| crystal | space group | method | ΔEf [eV/atom] |
|---|---|---|---|
| K3Sm2HoO6 | C2/m | DFT (r2SCAN) | -2.96 |
| C8H6CuN8 | C2/c | r2SCAN+rVV10 | 0.17 |
| K2NaNbOF5 | I4mm | DFT (r2SCAN) | -3.08 |
| Sc3Zr2Cu3 | Immm | DFT (r2SCAN) | -0.15 |
| Ba8Pt3Cu | R-3m | r2SCAN+rVV10 | -0.48 |
| RbNdF4 | Pnma | DFT (r2SCAN) | -3.98 |
| CsBa2ReO6 | R-3 | DFT (r2SCAN) | -2.38 |
| Sr2CaIn2As4 | C2/m | r2SCAN+rVV10 | -1.00 |
| FeRhSi | P4/nmm | DFT (r2SCAN) | -0.57 |
| Li4BaB2N4 | P-1 | DFT (r2SCAN) | -1.05 |
| BaPbGeO4 | P212121 | DFT (r2SCAN) | -2.15 |
| Ag3AuO2 | R-3m | DFT (r2SCAN) | -0.14 |
| NiCr2Ti3(PO4)6 | P1 | r2SCAN+U | -2.58 |
| PdSe2I6 | P-1 | r2SCAN+rVV10 | -0.08 |
| AgAlCl4 (silver tetrachloroaluminate) | I-4 | r2SCAN+rVV10 | -1.45 |
| Ta2NiRh5 | Pbam | DFT (r2SCAN) | -0.60 |
| Ba2CaCu2ZnO6 | P4/mmm | DFT (r2SCAN) | -1.99 |
| ScZrCu3 | C2/m | DFT (r2SCAN) | -0.12 |
| KV2(PO4)3 | Cc | r2SCAN+U | -2.52 |
| SrPdTe | P63/mmc | r2SCAN+rVV10 | -1.29 |
| Li7NbN4 | P42/nmc | DFT (r2SCAN) | -0.88 |
| Tl(NH3)2Cl | C2/c | r2SCAN+rVV10 | -0.53 |
| RbCuZrTe3 | P21/m | r2SCAN+rVV10 | -0.95 |
| Tl3SmSc2Te6 | C2/m | r2SCAN+rVV10 | -1.13 |